Calculated properties

Sr2Rh2Zn3 (C2/m) / r²SCAN / electric field gradient Vzz at Sr: -9.31 ×10²¹ V/m² / EFG asymmetry (Sr): 0.71 / magnitude of the Sr quadrupole coupling constant: 68.6 MHz / highest-frequency Sr NQR line: 11.0 MHz / electric field gradient Vzz at Rh: 7.32 ×10²¹ V/m² / EFG asymmetry (Rh): 0.66
Sc6CO2N3 (C2/m) / r²SCAN / electric field gradient Vzz at C: -0.20 ×10²¹ V/m² / EFG asymmetry (C): 0.48 / electric field gradient Vzz at O: 0.09 ×10²¹ V/m² / EFG asymmetry (O): 0.28 / magnitude of the O quadrupole coupling constant: 0.055 MHz / highest-frequency O NQR line: 0.016 MHz
V3W3Mo (P-1, No. 2) / r²SCAN / electric field gradient Vzz at Mo: -1.85 ×10²¹ V/m² / EFG asymmetry (Mo): 0.19 / magnitude of the Mo quadrupole coupling constant: 0.983 MHz / highest-frequency Mo NQR line: 0.293 MHz
SbSAt (Pnma, No. 62) / r2SCAN+rVV10 / electric field gradient Vzz at Sb: -18.2 ×10²¹ V/m² / EFG asymmetry (Sb): 0.03 / magnitude of the Sb quadrupole coupling constant: 238 MHz / highest-frequency Sb NQR line: 71.5 MHz / electric field gradient Vzz at S: -7.05 ×10²¹ V/m² / EFG asymmetry (S): 0.95
Y2Rh5InAl2 (P4/mbm, No. 127) / r²SCAN / electric field gradient Vzz at Al: -1.27 ×10²¹ V/m² / EFG asymmetry (Al): 0.35 / magnitude of the Al quadrupole coupling constant: 4.51 MHz / highest-frequency Al NQR line: 1.32 MHz
Ti3NbZn2 (P4/mmm, No. 123) / r²SCAN / electric field gradient Vzz at Nb: 5.27 ×10²¹ V/m² / EFG asymmetry (Nb): 0.00 / magnitude of the Nb quadrupole coupling constant: 40.8 MHz / highest-frequency Nb NQR line: 6.80 MHz / electric field gradient Vzz at Zn: -1.41 ×10²¹ V/m² / EFG asymmetry (Zn): 0.00
sodium hexachloromolybdate(III) (P-31c, No. 163) / r2SCAN+U+rVV10 / electric field gradient Vzz at Mo: -0.31 ×10²¹ V/m² / EFG asymmetry (Mo): 0.00 / magnitude of the Mo quadrupole coupling constant: 0.165 MHz / highest-frequency Mo NQR line: 0.049 MHz / electric field gradient Vzz at Cl: 10.1 ×10²¹ V/m² / EFG asymmetry (Cl): 0.21
HfRuC (P-62m, No. 189) / r²SCAN / electric field gradient Vzz at Hf: -4.97 ×10²¹ V/m² / EFG asymmetry (Hf): 0.61 / magnitude of the Hf quadrupole coupling constant: 405 MHz / highest-frequency Hf NQR line: 83.4 MHz / electric field gradient Vzz at Ru: 0.75 ×10²¹ V/m² / EFG asymmetry (Ru): 0.64